Calculated properties

antifluorite Na$_{2}$Se (#225); HSE; calculated band gap 3.05 eV
Li$_{3}$FeO$_{3}$ (#62); HSE; calculated band gap 4.38 eV
Mg3MoN4 (Pmn21); an optimally tuned hybrid with spin-orbit coupling; calculated band gap 4.56 eV
Ag$_{2}$ZnSiTe$_{4}$ (#82); HSE06+D3; calculated band gap 1.73 eV
In$_{2}$SiS$_{3}$ (#2); GW (G0W0 from r²SCAN); calculated band gap 2.78 eV
A15 V$_{3}$Ir; r²SCAN; calculated band gap 0.00 eV [lab value: band gap = 0 eV (A15, a metal, no gap)]
CaRh5As3 (Cmcm); r²SCAN; calculated band gap 0.00 eV
AgAsO3 (R-3); HSE; calculated band gap 2.21 eV